Computed values

Q: What does r2SCAN+rVV10 give for cubic Ag (110) on a rhombohedral KNO3 (11-20) substrate, fit 2?
A: The shortest interatomic distance across the interface is 2.47 Å and the interfacial dipole energy is 0.830 eV.

Task: estimate the r2SCAN+rVV10 result for cubic Al (111) on a rhombohedral Bi2GeTe4 (0001) substrate.
Answer: shortest interatomic distance across the interface 2.87 Å and interfacial dipole energy -0.234 eV

Q: What does r2SCAN+rVV10 give for cubic RhSi (111) on an orthorhombic Ca2SnO4 (010) substrate?
A: The shortest interatomic distance across the interface is 1.65 Å and the interfacial dipole energy is 0.134 eV.

Task: estimate the r2SCAN+rVV10 result for hexagonal WN (0001) on a rhombohedral Sb2Te3 (0001) substrate.
Answer: shortest interatomic distance across the interface 2.70 Å and interfacial dipole energy 0.927 eV

Q: What does r2SCAN+rVV10 give for cubic Mo (100) on a cubic SrSe (100) substrate, fit 2?
A: The shortest interatomic distance across the interface is 2.67 Å and the interfacial dipole energy is 1.64 eV.

Task: estimate the r2SCAN+rVV10 result for Imma BaAg2(011) on I-4 Cu2ZnGeTe4(100).
Answer: shortest interatomic distance across the interface 2.65 Å and interfacial dipole energy -2.33 eV

Q: What does r2SCAN+rVV10 give for cubic Al (110) on a trigonal ThCu2P2 (0001) substrate?
A: The shortest interatomic distance across the interface is 2.42 Å and the interfacial dipole energy is -0.115 eV.

Q: What does r2SCAN+rVV10 give for orthorhombic TiSi (001) on an orthorhombic Cu2CdSiS4 (010) substrate?
A: The shortest interatomic distance across the interface is 2.50 Å and the interfacial dipole energy is -0.647 eV.

Q: What does r2SCAN+rVV10 give for cubic Ag (110) on an orthorhombic Ca2GeO4 (100) substrate?
A: The shortest interatomic distance across the interface is 2.34 Å and the interfacial dipole energy is 1.82 eV.

Q: What does r2SCAN+rVV10 give for trigonal Sc2C (01-11) on a cubic AlP (110) substrate?
A: The shortest interatomic distance across the interface is 2.01 Å and the interfacial dipole energy is -1.33 eV.

Task: estimate the r2SCAN+rVV10 result for orthorhombic Pd2B (110) on a SiO2 (100) (I-42d) substrate.
Answer: shortest interatomic distance across the interface 1.37 Å

Q: What does r2SCAN+rVV10 give for Pnnm CuSe2(010) on Pn-3m Cu2O(110)?
A: The shortest interatomic distance across the interface is 2.23 Å.

Task: estimate the r2SCAN+rVV10 result for tetragonal Ti5Te4 (110) on a cubic BeTe (110) substrate.
Answer: shortest interatomic distance across the interface 3.36 Å and interfacial dipole energy 0.149 eV

Q: What does r2SCAN+rVV10 give for P63/mmc Mg(0001) on Fd-3m Mg2GeO4(110)?
A: The shortest interatomic distance across the interface is 1.97 Å and the interfacial dipole energy is -0.451 eV.

Q: What does r2SCAN+rVV10 give for Fm-3m Au(111) on I4/mmm Bi2O2Se(101), fit 2?
A: The shortest interatomic distance across the interface is 2.71 Å and the interfacial dipole energy is 1.17 eV.

Task: estimate the r2SCAN+rVV10 result for cubic TiN (100) on a rhombohedral Sr3P2O8 (01-12) substrate.
Answer: shortest interatomic distance across the interface 2.19 Å and interfacial dipole energy 0.888 eV

Task: estimate the r2SCAN+rVV10 result for hexagonal Ho (10-10) on a cubic Rb3AuO (100) substrate.
Answer: shortest interatomic distance across the interface 2.08 Å and interfacial dipole energy 1.85 eV

Q: What does r2SCAN+rVV10 give for cubic PbS (110) on a cubic Ge (100) substrate, fit 4?
A: The shortest interatomic distance across the interface is 2.44 Å and the interfacial dipole energy is -0.402 eV.

Q: What does r2SCAN+rVV10 give for cubic Ta (100) on a rhombohedral CuAlO2 (01-12) substrate?
A: The shortest interatomic distance across the interface is 2.05 Å and the interfacial dipole energy is 0.307 eV.

Q: What does r2SCAN+rVV10 give for hexagonal Ti2AlC (0001) on a trigonal BaSb2O6 (10-11) substrate?
A: The shortest interatomic distance across the interface is 1.97 Å and the interfacial dipole energy is 0.396 eV.

Q: What does r2SCAN+rVV10 give for cubic Au (100) on an orthorhombic MgTe2O5 (010) substrate?
A: The shortest interatomic distance across the interface is 2.46 Å and the interfacial dipole energy is 0.489 eV.

Task: estimate the r2SCAN+rVV10 result for cubic NiAl (110) on a cubic Li2Te (110) substrate, fit 3.
Answer: shortest interatomic distance across the interface 2.55 Å and interfacial dipole energy 1.41 eV

Task: estimate the r2SCAN+rVV10 result for trigonal Ta2C (0001) on a cubic Be2C (111) substrate.
Answer: shortest interatomic distance across the interface 2.42 Å and interfacial dipole energy 1.79 eV

Q: What does r2SCAN+rVV10 give for I4/mmm In(101) on F-43m ZnTe(110)?
A: The shortest interatomic distance across the interface is 2.68 Å and the interfacial dipole energy is -0.515 eV.

Q: What does r2SCAN+rVV10 give for cubic Ag (100) on a cubic ZnAl2O4 (100) substrate, fit 3?
A: The shortest interatomic distance across the interface is 2.27 Å and the interfacial dipole energy is -1.76 eV.

Q: What does r2SCAN+rVV10 give for Fd-3m NdMg2(100) on Fd-3m Si(100)?
A: The shortest interatomic distance across the interface is 2.67 Å and the interfacial dipole energy is -1.27 eV.

Task: estimate the r2SCAN+rVV10 result for cubic Ta (110) on a SiO2 (110) (I-42d) substrate, fit 4.
Answer: shortest interatomic distance across the interface 1.94 Å

Task: estimate the r2SCAN+rVV10 result for I4/mmm SrGa4(103) on I-42m Ag2ZnSnS4(103).
Answer: shortest interatomic distance across the interface 2.35 Å and interfacial dipole energy -0.697 eV

Q: What does r2SCAN+rVV10 give for orthorhombic Ir2Si (100) on an orthorhombic In4Se3 (100) substrate?
A: The shortest interatomic distance across the interface is 2.44 Å and the interfacial dipole energy is 0.888 eV.

Q: What does r2SCAN+rVV10 give for hexagonal NbB2 (0001) on a tetragonal SnO (001) substrate?
A: The shortest interatomic distance across the interface is 2.76 Å and the interfacial dipole energy is 0.375 eV.

Task: estimate the r2SCAN+rVV10 result for orthorhombic MoP2 (010) on a monoclinic ScTaO4 (010) substrate, fit 2.
Answer: shortest interatomic distance across the interface 2.71 Å and interfacial dipole energy -0.388 eV

Task: estimate the r2SCAN+rVV10 result for hexagonal CdSe (11-20) on a trigonal SiO2 (10-11) substrate, fit 2.
Answer: shortest interatomic distance across the interface 1.88 Å